Simulation summary

r²SCAN predicts that F on O's site next to interstitial N in monoclinic HfO2 (space group P21/c) (charge 0, at a 3-fold site of O, C1 symmetry, atom: the defect's N, with 1 O and 3 Hf as neighbours) has an Einstein wavenumber ν̃_E in the stiffest direction with the remaining atoms held fixed of 779 cm-1, an Einstein-oscillator wavenumber ν̃_E for one atom vibrating along its second-stiffest axis in an otherwise rigid lattice of 610 cm-1 and a single-atom vibrational frequency in the softest direction with all other atoms frozen of 467 cm-1.

RPBE on rescaled r2SCAN geometries gives a free-standing 1.1 nm thick (100) film of CoSi (space group P213) (20 atomic layers, both faces Co/Si-terminated and cut 0.87 Å above the next Co/Si layer, with 5.2 O atoms/nm² adsorbed in an ordered layer on the top face, 300 K, current along the less conductive in-plane <100> axis) (remark: not checked against measurements; another spin state competes) a ballistic conductance per width G/W at -0.2 eV relative to the Fermi level of 3.34 G₀/nm, a ballistic conductance per width G/W at -0.1 eV relative to the Fermi level of 2.88 G₀/nm, a ballistic conductance per width G/W at +0.1 eV relative to the Fermi level of 3.51 G₀/nm and a ballistic conductance per width G/W at +0.2 eV relative to the Fermi level of 3.10 G₀/nm.

HSE06 on r2SCAN geometries predicts that an In atom (bonded to 5 O at 2.11 to 2.33 Å) in amorphous In-Ga-Zn-O (In:Ga:Zn = 2:1:2) (pristine structure from quench run 1) (remark: such values missed their lab check, which had only other elements; a learned potential made the glass) has a quadrupole coupling constant C_Q of ¹¹⁵In of 171 MHz.

ωB97M-V/SMD//B3LYP-D4 predicts that the intermediate in the aqueous cleavage of the Si-C bond of Si(OSiH3)3-CH3 (a cluster model of a low-k organosilicate) by OH⁻ (3 further explicit waters, etchant at 1 mol/L, associative path; at this point: adduct) has a WBI of the Si–C bond to the leaving group of 0.76, a central Si atomic charge (IAO) of 1.76 e and an IAO partial charge of the leaving carbon atom of -0.91 e.

HISS gives O vacancy in amorphous In–Ga–Zn–O with a cation ratio In:Ga:Zn of 5:1:6 (N = 162 atoms, sample 2, EF − E_CBM = 0, with respect to ½O₂) (remark: a learned potential made the glass; not checked against measurements) an E_form (q = 0, most stable site) of 2.60 eV.

optB88-vdW//rev-vdW-DF2 gives the conversion of Ta(CH₃O)₂N* + H* to Ta(CH₃O)N* + CH₃OH* on the N termination of ε-TaN(101̄1) (remark: this method puts whole depositions too far uphill) a reaction energy with each species adsorbed separately of 2.06 eV.

RPBE//rev-vdW-DF2 gives the reaction C6H6* → CHCHCHCHCHCH* on Al-terminated γ-TiAl(110) (remark: not checked against measurements) a reaction energy with each species adsorbed separately of 1.31 eV.

r2SCAN on r2SCAN+rVV10 geometries predicts that an O atom (in C4H10AlO4; bonded to H and O) of the adsorbed product of the step O-AlMe(OiPr)* + O3 → O-AlMe(OCMe2-OOOH)* (earlier: AlMe2(OiPr) monomer binds at O-H and loses Me as CH4) on α-cristobalite SiO2(101) with 4.9 single silanols per nm² (coverage 0.61 per nm²) (remark: the product may have lower forms) has a ground-state q_Bader(O) of -0.59 e.

HSE predicts that a Si dangling bond (backed by three C) with added F near the interface of SiO2 on 4H-SiC(11-20) (0.8 Å into the 4H-SiC from interface 2) (remark: one site in one model; shallow levels aren't counted; a lower structure may be missing) has an energetically favoured defect charge q throughout the energy gap of 4H-SiC of 0.00 e.

HISS gives vacant O site near the junction of HfO₂ with the (001) surface of Si (5.2 Å into the amorphous HfO2 from interface 2, the lower (001) face of Si against HfO2, at a site bonded to 3 Hf, Fermi level at the VBM of Si, against O2 molecules) (remark: one site in one model; the defect moves or rebonds away from this site; a nearby site is lower; a lower structure may be missing; not checked against measurements) a formation energy, charge state +2 of 2.99 eV.

CCSD(T)//ωB97X-D3(BJ) gives the H-loss channel forming C₂F⁻ in DEA to gaseous C₂HF (parent molecule: fluoroacetylene) (remark: not checked against measurements) a thermodynamic energy threshold E_thr at 0 K of 2.49 eV.

r²SCAN predicts that an O atom (neighbours Ga at 1.85 Å (which has 4 O), Ga at 1.85 Å (4 O), In at 2.26 Å (5 O); 2.37 Å from the defect) at an O vacancy (charge +2; the missing O was bonded to 2 Ga and 1 Zn; nearest metals Ga at 2.1 Å, Ga at 2.7 Å, Zn at 2.7 Å, Ga at 3.4 Å and Zn at 3.9 Å) in amorphous InGaZnO4 (cooled at 270 K/ps) (remark: not checked against measurements; a learned potential made the glass; without the cell's charged background, about 0.2 eV higher per unit of positive charge; with the core hole its sign may differ) has an initial-state chemical shift of the O 1s binding energy from its mean in the defect-free film of 0.70 eV and a change in the atom's initial-state O 1s binding energy on introducing the defect of 0.64 eV.

r²SCAN gives C_O-V_O in bixbyite diindium trioxide (space group Ia3̄, #206) (charge 0, atom: O with 4 In at 2.14 to 2.28 Å, 2.6 Å from the defect) an O Bader charge q (ground state) of -1.27 e and a change in O Bader charge relative to the perfect crystal of 0.02 e.

HSE06 on r2SCAN geometries predicts that an O atom (bonded to 2 In, 1 Ga and 1 Zn at 1.96 to 2.26 Å) in amorphous In-Ga-Zn-O (In:Ga:Zn = 3:1:2) (pristine structure from quench run 6) (remark: such values missed their lab check; a learned potential made the glass) has a ¹⁷O C_Q of -2.06 MHz.

r2SCAN-D4/SMD//B3LYP-D4 predicts that the aqueous cleavage of the Si-Ge bond of SiH(SiH3)2-GeH3 (a cluster model of SiGe) by water (3 further explicit waters, in pure water, direct path with no adduct) (remark: this method missed its lab check; ωB97M-V's barriers for Ge and SiGe are far above those from measured etch rates) has a ΔG‡ at 25 °C (maximum rise in G from the reactants or any prior minimum) of 130.3 kJ/mol and a log10 of the Eyring rate constant per bond (s⁻¹) in pure water at 25 °C of -10.0.

RPBE gives H2S adsorbed on bare RuAl(110) (coverage 1.00 per nm², reacted: split into S (on Al and Ru) and 2 × H (on Ru), 2 S-H bonds opened) (remark: the same calculation in r2SCAN+rVV10 missed its lab check; other products may be lower) an adsorption energy of the reacted state relative to the gas-phase molecule (negative if exothermic) of -2.78 eV.